Computed values

We ran r²SCAN on HSE06 geometries on Ga on Si's site next to interstitial Fe in diamond cubic Si (Fd-3m) (charge +1, spin 2, about Cs symmetry, nucleus: Fe with 1 Ga at 2.43 Å and 9 Si at 2.46 to 2.89 Å, part of the defect and with the most spin) (remark: transition-metal guests' couplings missed their lab check; the orbital term is left out, and may be large) and found that its isotropic ⁵⁷Fe hyperfine coupling a is -8.04 MHz and its axial ⁵⁷Fe hyperfine coupling b (A∥ = a + 2b) is -1.46 MHz.